compound, symmetry, case, theory, remark, result
ordered Al0.75Ga0.25P, #215, "neutral P vacancy, 32-atom cell", PBE, -, calculated widest gap near the Fermi level 0.974 eV; calculated gap between filled and empty levels 0.000 eV
TiSi3C4, #156, -, PET-OMAD-S (machine-learned potential), -, lowest optical phonon at the zone centre (negative if imaginary) 116.4 cm⁻¹
Hf2Cd, #139, "(0 0 1)-oriented surface, 6.9 Å film", MACE-MPA-0 (machine-learned potential), -, surface energy 2.45 J/m2
In3GaTe2Se2, Cm, -, PET-OMat-S+D3(BJ) (machine-learned potential), -, volume 31.3 Å³/atom
IrCS4, P21/c, "(010) surface, 8.5 Å film", WC, doubtful: it includes the strain energy of another functional's geometry, surface energy 0.71 J/m2
Sb2SeTe2, #6, "2D sheet, 2 layers", PBE+D3(BJ), -, cleavage energy 0.46 J/m2
ordered Sn0.8Ge0.2Se0.2Te0.8, #160, "(11-20)-oriented surface, 8.8 Å film", PBE, -, ionization potential 4.61 eV
CsSrI3, P1, -, HSE06@PBE, -, calculated band gap 4.54 eV